| Compound | Symmetry | System | Theory | Remark | Result |
|---|---|---|---|---|---|
| Ru | - | (0001) film, about 13 Å thick, with Fe for the outermost Ru | r2SCAN | - | work function φ 4.56 eV |
| hexagonal rubidium antimonide | P63/mmc | substitutional Ge impurity at the Sb site, site fraction 1/6 | HSE06 | doubtful | net magnetic moment of the simulation cell (spin only) 1 Bohr magnetons |